Task: estimate the hybrid DFT (HSE06) result for HgTlInPbBr4 (space group Cm) (remark: doubtful: it includes the strain energy of another functional's geometry).
Answer: energy of mixing from HgTl2PbBr4 and HgIn2PbBr4 in the C2/m structure 0.222 meV/atom